Computed values

Within r2SCAN, MgMn5S8 (I-4m2, no. 119) is found to have a shortest Mn–S distance of 2.35 Å and a shortest Mg–S distance of 2.42 Å.

Within r2SCAN, calcium tartrate (CaH4C4O6) (C2221, no. 20) is found to have a shortest H–O distance of 0.99 Å, a shortest H–C distance of 1.10 Å, a shortest C–O distance of 1.26 Å and a shortest Ca–O distance of 2.36 Å.

Within r2SCAN+rVV10, Cs2Au2NpTe4 (C2/m) is found to have a shortest Au–Te distance of 2.67 Å, a shortest Np–Te distance of 3.13 Å and a shortest Cs–Te distance of 3.88 Å.

Within r2SCAN+rVV10, Ca2La4Sb3N2 (I4/mmm) is found to have a shortest Ca–N distance of 2.38 Å, a shortest La–N distance of 2.50 Å, a shortest Ca–Sb distance of 3.18 Å and a shortest La–Sb distance of 3.35 Å.

Mg2AgAu2 (P4/mbm, no. 127) was studied in r2SCAN, where its shortest Mg–Au distance equals 2.69 Å and its shortest Ag–Au distance equals 2.91 Å.

Sr4AgSn (C2/c) was studied in r2SCAN, where its shortest Sr–Ag distance equals 3.22 Å and its shortest Sr–Sn distance equals 3.39 Å.

Within r2SCAN, La3Cu2In3 (C2/m) is found to have a shortest Cu–In distance of 2.70 Å, a shortest La–Cu distance of 2.87 Å and a shortest La–In distance of 3.38 Å.

Within r2SCAN+rVV10, RbYSeS (P63mc, no. 186) is found to have a shortest Y–S distance of 2.78 Å, a shortest Y–Se distance of 2.87 Å and a shortest Rb–S distance of 3.32 Å.

Within r2SCAN, Ca4Zn3In (I4/mmm, no. 139) is found to have a shortest Ca–Zn distance of 3.18 Å and a shortest Ca–In distance of 3.24 Å.

Within r2SCAN, Au6Sn2Bi (C2/c) is found to have a shortest Au–Sn distance of 2.73 Å and a shortest Au–Bi distance of 3.04 Å.

Within r2SCAN+rVV10, C16H34N6O4S2 (P-1, no. 2) is found to have a shortest H–N distance of 1.01 Å, a shortest C–H distance of 1.09 Å, a shortest C–N distance of 1.29 Å, a shortest C–O distance of 1.42 Å and a shortest C–S distance of 1.70 Å.

Within r2SCAN+rVV10, C18H28CoN14O2S2 (P-1, no. 2) is found to have a shortest O–H distance of 0.97 Å, a shortest C–H distance of 1.08 Å, a shortest C–N distance of 1.18 Å, a shortest C–S distance of 1.62 Å and a shortest Co–N distance of 2.05 Å.

Within r2SCAN, Y8CSe3S4 (R-3m, no. 166) is found to have a shortest Y–C distance of 2.55 Å, a shortest Y–S distance of 2.72 Å and a shortest Y–Se distance of 2.86 Å.

Mg2Pd5Sn (Pbam, no. 55) was studied in r2SCAN, where its shortest Pd–Sn distance equals 2.67 Å and its shortest Mg–Pd distance equals 2.68 Å.

CrBr2Cl (C2/m, no. 12) was studied in r2SCAN+U+rVV10, where its shortest Cr–Cl distance equals 2.36 Å and its shortest Cr–Br distance equals 2.50 Å.

Within r2SCAN+rVV10, C10H12O2 (P-1, no. 2) is found to have a shortest H–O distance of 0.99 Å, a shortest C–H distance of 1.07 Å, a distance between nearest carbon atoms of 1.20 Å and a shortest C–O distance of 1.42 Å.

Cs6ZnFeO5 (Cm, no. 8) was studied in r2SCAN+U+rVV10, where its shortest Fe–O distance equals 1.87 Å, its shortest Zn–O distance equals 1.88 Å and its shortest Cs–O distance equals 2.84 Å.

Within r2SCAN, Ti5Mn4Rh (P4/mmm, no. 123) is found to have a shortest Ti–Mn distance of 2.55 Å and a shortest Ti–Rh distance of 2.68 Å.

Within r2SCAN, Y2FeRhAl4 (Amm2, no. 38) is found to have a shortest Fe–Al distance of 2.54 Å, a shortest Rh–Al distance of 2.55 Å, a shortest Y–Rh distance of 2.85 Å and a shortest Y–Fe distance of 2.86 Å.

BaCa4Ag2 (P21/m) was studied in r2SCAN, where its shortest Ca–Ag distance equals 3.10 Å and its shortest Ba–Ag distance equals 3.38 Å.

Within r2SCAN, CmAsO4 (I41/a) is found to have a shortest As–O distance of 1.70 Å and a dNN(Cm–O) of 2.43 Å.

Within r2SCAN+rVV10, Cs4CdSb2 (R-3m) is found to have a shortest Cd–Sb distance of 2.65 Å and a shortest Cs–Sb distance of 3.79 Å.

Within r2SCAN+U, K2NiP2O6 (R-3m) is found to have a shortest P–O distance of 1.53 Å, a shortest Ni–O distance of 2.09 Å and a shortest K–O distance of 2.81 Å.

MnPt12Cu3 (P4/mmm, no. 123) was studied in r2SCAN, where its shortest Pt–Cu distance equals 2.73 Å, its distance between nearest platinum atoms equals 2.73 Å and its shortest Mn–Pt distance equals 2.74 Å.

Within r2SCAN, BaAl2 (Imma, no. 74) is found to have a distance between nearest aluminum atoms of 2.81 Å and a shortest Ba–Al distance of 3.36 Å.

Within r2SCAN, Ba3Ho2OsO9 (P-3m1, no. 164) is found to have a shortest Os–O distance of 1.92 Å, a shortest Ho–O distance of 2.14 Å and a shortest Ba–O distance of 2.89 Å.

CuAlHfS4 (Imma, no. 74) was studied in r2SCAN, where its shortest Cu–S distance equals 2.30 Å, its shortest Al–S distance equals 2.43 Å and its shortest Hf–S distance equals 2.53 Å.

Within r2SCAN, Sr2CuAu3As4 (P-4m2, no. 115) is found to have a shortest Au–As distance of 2.53 Å, a shortest Cu–As distance of 2.62 Å and a shortest Sr–As distance of 3.37 Å.

NaTlFe2Br8 (C2/m, no. 12) was studied in r2SCAN+U+rVV10, where its shortest Fe–Br distance equals 2.33 Å, its shortest Na–Br distance equals 2.88 Å and its shortest Tl–Br distance equals 3.30 Å.

Within r2SCAN, Pd8Cu (I4/mmm, no. 139) is found to have a distance between nearest palladium atoms of 2.69 Å and a shortest Pd–Cu distance of 2.71 Å.

Within r2SCAN, La2MgPd4P3 (P-4m2) is found to have a shortest Pd–P distance of 2.39 Å, a shortest Mg–Pd distance of 2.57 Å and a shortest La–P distance of 3.13 Å.

CsTl2NpCl8 (P-1, no. 2) was studied in r2SCAN+rVV10, where its shortest Np–Cl distance equals 2.59 Å, its shortest Tl–Cl distance equals 2.88 Å and its shortest Cs–Cl distance equals 3.46 Å.